Crystal & System & Method & Remark & Mo 3d5/2 core-electron binding energy (CEBE) from EF on a scale anchored to one measured line [eV] & Molybdenum 3d5/2 core-electron binding energy shift (ΔCEBE) from the same level in the substrate [eV] \\
\hline
bare Mo(110) & surface Mo atom (bonded to H and 10 Mo, and to C and Ga of the adsorbate; 0.1 Å above the adsorbate-free surface's top heavy atom; one of 2 alike) beside intact adsorbed GaEt3, coverage 0.89 per nm² & RPBE ΔSCF on r2SCAN+rVV10 geometries & its lab check passed, but had no case like this; at best metastable, as a reacted form is lower & 227.80 & -0.10 \\